Computed values

Crystal; Space group; Case; Theory; Ionization energy [eV]
Hg1 Mg1 S2; Cm; (010) surface plane, t_film = 8.2 Å; DFT-HSE06; 6.70
yttrium fluoroselenide; P6₃/mmc; (101̄0) surface plane, t_film = 3.5 Å; HISS+SOC; 6.56
Ti2Sn3Se10; C2/m; sheet, 1 layer; r²SCAN+D3(BJ); 6.10
Au1 Li1 S2; C2/m; (110) surface plane, t_film = 12.6 Å; DFT-r2SCAN; 5.54
Cd2 Hg1 O3; Imm2; (010) surface plane, t_film = 5.4 Å; DFT-PBEsol; 5.60
As1 In1 Te1 Zn1; R3m; (112̄0) surface plane, t_film = 4.3 Å; DFT-r2SCAN; 5.44
gallium(I) tetrachloroaluminate; P2₁/c; (001) surface plane, t_film = 14.1 Å; DFT-PBEsol; 7.08
Hg3 S2 Se1; Cmc2₁; (010) surface plane, t_film = 7.3 Å; DFT-PBEsol; 5.48